First-principles data

Crystal  Symmetry  Functional  Remark  Calculated bandgap energy [eV]  experiment
SrThPd6  P4/mmm  r²SCAN  -  0.0  -
Cs2AgVSe4  Fddd  DD-RSH-CAM with spin-orbit coupling  -  2.4  -
Nd6O7Se2  P-3m1  HSE06  4f levels left out  3.1  -
InPO4  Pnma  HSE06  -  4.9  InPO4 (Cmcm): band gap = 3.8 eV
Pd2RhTe3  Pnma  r²SCAN  -  0.0  -
Sr7MgBi4I4  Pc  HSE06  -  1.6  -
Np2Te3  R-3m  r2SCAN+rVV10  -  1.0  -
Ba2Ge3SiO10  P2_1  DD-r2SCANH with spin-orbit coupling  -  7.4  -
LaYCu6Ga4Rh4O24  P23  HSE06  -  1.2  -
NaMg6AlGe3O13(OH)F  P-1  HSE06  -  4.8  -
PtThTe  P4/nmm  HSE06  -  0.0  -
KBeSiH5  C2/m  GW (G0W0 from r2SCAN)  -  5.6  -